First-principles data

1. hexagonal ordered In0.5Ga0.5S (P6_3mc): PBE+D3(BJ) V/N 23.9 Å³ per atom
2. monoclinic InGaAlN3 (indium gallium aluminum nitride) (Cm), ε_biax = +3% in the (001) plane: PET-OMat-S+D3(BJ) (machine-learned potential) V/N 12.9 Å³ per atom
3. cubic Ni3HgC (nickel mercury carbide) (Pm-3m): DFT (PBE) V/N 11.7 Å³ per atom
4. trigonal ordered Sn0.25Si0.625Ge0.125 (P3m1): DFT (PBE) V/N 24.5 Å³ per atom